At the PET-OMat-S (machine-learned potential) level, VCu4 (space group C2/m) (remark: not the ground state) shows a volume of 12.3 Å3/atom.
According to SOGGA11, TaAg2Ga3 (space group P4mm) has a volume of 18.1 Å3/atom.
According to PBEsol, chalcopyrite MgSiN2 (space group I-42d) has a volume of 10.6 Å3/atom.
According to BEEF-vdW, Sc2GaAlN4 (space group P4/mmm) (at 4.5 GPa) has a volume of 10.3 Å3/atom.
According to MACE-MPA-0+D3(BJ) (machine-learned potential), rhombohedral AlBiO₃ (space group R3c) (+0.8% equibiaxial strain in (112̄0)) has a volume of 11.4 Å3/atom.
At the GFN1-xTB (tight binding) level, SnSi3 (space group Cmcm) shows a volume of 23.8 Å3/atom.
At the HSE06 level, La2TeSeH2 (space group P-6m2) shows a volume of 21.2 Å3/atom.
At the SOGGA level, Sn4SSeTe2 (space group R3m) shows a volume of 27.3 Å3/atom.